Simulation summary

a S monomer on Mo(110) was studied in RPBE (remark: the same calculation in r2SCAN+rVV10 missed its lab check on barriers), where its hopping diffusion barrier E_hop along the lowest-barrier direction equals 0.596 eV.
Within r2SCAN+rVV10, initially bare AlN(10-10), after adsorbing 9.7 HF per nm² (0.93 nm² cell) (remark: a rebuilt layer, which a real surface needn't reach) is found to have a mean net Bader charge before modification, lifted surface N atoms bonded to 3 added H atoms of -2.42 e and an average Bader atomic charge after the modification, for lifted surface N bonded to 3 of the added H of -1.25 e.
Within DFT (LDA), HfO2 in the polar orthorhombic Pca2_1 structure with Y replacing 12.5% and Si replacing 6.25% of the cations, charge-balanced by vacancies on 3.12% of the O sites (stress-free, one quasi-random Hf26Y4Si2O62 cell) is found to have a tr(ε^S)/3 (static, relative) of 24.6, a κ along the long axis a (static, fixed strain) of 19.1, a static relative permittivity ε_r along the b axis at constant strain of 24.3 and an ε_33^S (static, polar axis c) of 30.4.
Within B2GP-PLYP-D3(BJ)//ωB97X-D3(BJ), the gas-phase dissociative electron attachment e⁻ + HfPh(OMe)3 → HfPh(OMe)2⁻ + OCH3 (remark: not checked against measurements) is found to have a minimum energy thermochemically required for the reaction at 0 K of 4.97 eV.
Within r2SCAN+rVV10, a shorted capacitor of wurtzite GaN (0001) between Hf(0001) electrodes (8 cation planes thick, hcp Hf strained to fit the film, single domain) (remark: not checked against measurements; an interface reacted) is found to have a zero-field OOP polarization of the mid-film geometry (layered-hexagonal ref.) of 136.8 μC/cm², a displacement field D in the middle of the film of 140.4 μC/cm² and an out-of-plane strain ε_zz in the middle of the film (vs. bulk at the same in-plane lattice constants) of 0.0 %.
thermal ALD of TaSi2 on Si-terminated TaSi2(10-12) using TaI5 and then SiH2I2 (doses: 10 Pa for 2 s then 100 Pa for 10 s, with 5 s purges) was studied in a mean-field microkinetic model on RPBE//rev-vdW-DF2 (worse than guessing on published processes) (remark: this model missed its lab check; growth from the precursor alone may be false; saturation is unsure, as dense layers rebuild the surface; self-limited growth; the amount may depend on the film's assumed reach), where its net areal density of Si atoms added per cycle at 400 °C equals 4.9 atoms/nm² and its net areal density of Ta atoms added per cycle at 400 °C equals 2.7 atoms/nm².
cleavage of Ir(CH2CHCH2)3* into Ir(CH2CHCH2)2* and CH2CHCH2* on IrSi(011) terminated by Si (axis convention b < a < c) was studied in harmonic transition-state theory on rev-vdW-DF2 (remark: this method missed its lab check on barriers; the barrier may be far too high, as the path may not begin at the reactant's lowest pose; DFT didn't follow the whole path), where its base-10 logarithm of the forward reaction rate constant in s⁻¹ at 200 °C equals 4.4, its base-10 logarithm of the forward reaction rate constant in s⁻¹ at 300 °C equals 5.9, its base-10 logarithm of the forward reaction rate constant in s⁻¹ at 400 °C equals 6.9, its common logarithm of the rate constant of the back reaction in s⁻¹ per site, at 300 °C and unit coverages equals -9.4 and its log10 of the reactive sticking coefficient at 300 °C equals 0.0.
gaseous GeF(dmamp)⁻ (doublet, rearranged, anion of: (1-dimethylamino-2-methyl-2-propoxo)fluorogermanium) was studied in ωB97X-D3(BJ) (remark: the ion is at best metastable), where its zero-point energy E_ZP equals 5.476 eV.